Relaxed structures from a DFT study of these cases:
- an O vacancy with Mg in place of Hf beside it near the interface of amorphous HfO2 on amorphous SiO2
- an O vacancy near the interface of amorphous HfO2 on amorphous SiO2

They can include metastable forms and reference structures, such as a clean host or a free molecule. Learned potentials proposed many of the starting structures, and made any amorphous part.

A periodic cell (Hf39MgO149Si35, charge -2), relaxed in HSE06:
224
Lattice="11 0 0 0 11 0 0 0 24.3671" pbc="T T T"
O 7.003 3.695 0.026
Si 7.959 2.385 0.167
Hf 8.018 7.349 0.18
Hf 3.325 10.794 0.22
O 1.185 3.264 0.56
O 0.793 8.776 0.593
O 6.993 1.282 0.907
Hf 4.302 7.613 0.905
O 9.266 2.817 1.06
O 1.647 0.288 1.238
Hf 10.541 4.63 1.163
O 6.216 8.012 1.189
O 9.005 8.726 1.401
Hf 10.81 10.464 1.417
O 8.693 5.847 1.537
Hf 7.241 10.11 1.484
O 3.971 0.934 1.872
O 3.498 9.33 1.853
O 8.963 0.158 1.97
Hf 2.193 2.104 2.09
O 0.646 5.846 2.273
O 3.429 6.731 2.476
O 4.129 3.422 2.553
Hf 5.619 1.992 2.731
O 0.105 1.331 2.825
O 5.835 10.834 2.94
O 7.352 3.033 2.994
O 0.174 9.157 2.997
Hf 9.207 1.891 3.117
O 9.799 4.114 3.218
Hf 1.602 7.641 3.231
Hf 7.89 4.988 3.342
O 7.494 9.122 3.283
O 1.446 3.408 3.424
Hf 9.309 8.304 3.411
Hf 3.729 10.476 3.508
Hf 4.008 5.128 3.727
O 5.972 5.519 3.717
O 2.49 0.991 3.908
Hf 0.385 4.975 4.324
O 8.168 0.596 4.36
O 8.371 6.704 4.368
O 10.91 7.115 4.362
O 2.744 8.784 4.427
O 5.272 1.727 4.636
O 2.173 5.994 4.581
Hf 6.683 10.062 4.876
Hf 1.124 1.958 5.055
O 10.012 2.319 5.157
O 4.697 10.156 5.205
O 3.864 3.929 5.348
O 9.242 9.12 5.294
O 7.685 4.463 5.489
O 6.146 8.15 5.508
O 4.431 6.327 5.622
O 0.289 0.168 5.762
O 1.267 3.886 5.815
Hf 6.513 6.212 5.864
O 10.178 5.313 5.977
Hf 9.207 0.352 6.086
Hf 9.826 7.307 6.189
Hf 4.08 8.39 6.172
Hf 4.441 2.255 6.389
O 2.435 1.691 6.634
Hf 2.717 5.196 6.637
Hf 9.172 3.625 6.654
O 7.291 10.675 6.692
O 8.371 1.862 7.131
O 8.099 6.827 7.115
O 0.442 8.035 7.088
O 2.766 9.761 7.323
Hf 0.794 10.053 7.349
O 4.883 0.592 7.526
O 3.117 7.047 7.53
O 5.921 2.912 7.616
O 9.756 10.377 7.782
O 5.061 8.779 7.886
O 0.004 3.111 8.009
O 3.425 3.733 7.957
O 1.177 5.553 7.971
O 5.88 5.795 8.004
Hf 6.769 0.998 8.24
Hf 1.814 2.273 8.544
O 8.828 4.289 8.514
O 0.869 0.533 8.721
Hf 1.579 7.444 8.898
Hf 4.024 10.355 8.945
Hf 7.871 6.099 9.02
Hf 5.14 4.039 9.275
Hf 10.865 4.7 9.318
Hf 4.874 7.383 9.329
O 9.82 6.511 9.381
O 3.338 1.281 9.506
O 0.432 9.052 9.451
O 8.421 1.171 9.637
O 6.072 10.485 9.575
O 3.162 8.507 9.662
O 6.89 7.629 9.775
Hf 10.089 10.774 9.775
O 3.939 5.745 9.973
O 5.975 2.231 10.071
O 6.902 4.656 10.187
O 1.394 3.488 10.3
O 1.231 6.122 10.433
Hf 8.001 2.929 10.587
O 9.003 9.301 10.586
O 9.857 3.717 10.94
Mg 10.258 7.744 10.911
O 3.996 3.617 11.02
Hf 7.071 9.363 10.982
O 10.764 0.915 11.203
O 5.095 8.329 11.26
O 3.913 10.59 11.281
Hf 4.227 1.659 11.392
Hf 2.621 5.063 11.485
Hf 0.284 2.61 11.926
Si 4.194 9.295 12.206
O 7.319 10.91 12.155
O 2.39 1.882 12.347
O 7.852 2.449 12.45
O 0.398 7.713 12.412
O 7.282 8.179 12.843
O 5.437 1.574 12.938
Si 7.003 1.198 13.048
O 1.074 4.335 13.021
O 3.532 5.927 13.025
Si 8.507 6.942 12.953
O 2.926 8.701 12.994
O 5.243 9.679 13.416
Si 1.884 1.437 13.848
O 0.36 1.91 13.815
O 7.731 5.807 13.933
Si 0.041 7.572 13.933
O 2.043 10.877 14.02
O 9.436 7.694 14.132
Si 6.273 8.612 14.066
Si 2.246 9.333 14.328
O 9.707 4.203 14.372
Si 4.387 6.05 14.372
O 5.458 7.277 14.424
Si 0.3 4.618 14.468
O 7.48 0.911 14.571
O 5.076 4.595 14.608
O 0.489 6.189 14.681
O 0.86 8.697 14.786
O 2.838 2.174 14.908
Si 8.393 4.881 15.067
O 7.152 9.345 15.218
O 3.284 9.233 15.569
O 7.264 3.873 15.721
Si 7.722 10.807 15.696
O 3.571 6.316 15.771
O 0.768 3.922 15.867
Si 5.654 3.904 15.952
O 9.262 10.886 16.232
O 5.018 2.437 16.258
Si 3.47 1.99 16.373
O 8.95 5.718 16.351
O 0.365 1.427 16.829
O 3.217 0.498 16.903
O 6.871 0.193 17.011
Si 3.374 9.912 17.013
Si 0.966 2.933 17.117
O 5.092 4.768 17.229
Si 4.316 6.2 17.203
Si 10.068 0.641 17.419
O 2.566 2.886 17.383
O 5.537 7.232 17.447
O 4.815 9.7 17.642
Si 8.989 5.762 17.946
O 2.377 9.145 18.031
Si 6.184 10.31 18.143
O 9.201 1.774 18.212
O 3.232 6.573 18.351
O 0.246 3.398 18.504
O 10.324 6.493 18.481
O 8.805 4.295 18.577
O 7.79 6.57 18.586
O 7.051 9.022 18.595
O 10.451 10.581 18.59
Si 6.526 7.496 18.688
Si 9.735 3.079 19.015
Si 2.645 7.921 19.062
O 5.969 0.242 19.428
O 1.28 7.547 19.77
Si 10.729 7.203 19.869
O 5.864 7.138 20.119
Si 9.925 10.196 20.075
O 3.645 8.441 20.241
O 9.936 8.587 20.177
O 8.434 10.746 20.354
Si 7.021 0.469 20.617
O 9.63 2.897 20.635
O 7.191 2.054 20.766
O 10.485 6.181 21.108
Si 4.688 7.575 21.129
O 10.88 10.894 21.187
Si 8.32 2.85 21.596
O 3.875 6.298 21.698
O 7.745 4.313 21.943
O 6.347 10.896 21.952
O 5.378 8.473 22.301
Si 0.407 0.343 22.644
O 0.971 1.88 22.586
O 5.163 4.253 22.636
Si 10.626 6.603 22.672
O 0.983 7.546 22.658
O 2.559 4.126 22.773
Si 3.836 5.158 22.866
O 1.709 10.3 22.948
O 8.515 2.07 23.018
Si 6.138 9.722 23.006
Si 6.658 4.638 23.111
O 9.369 7.455 23.138
Si 1.951 2.808 23.511
O 6.776 6.159 23.54
Si 1.561 8.716 23.574
O 10.729 5.358 23.709
O 7.495 9.344 23.791
O 10.435 0.057 23.866
O 3.159 8.64 23.857
O 3.102 1.808 24.052
O 5.272 10.316 24.25
O 3.901 5.934 24.268
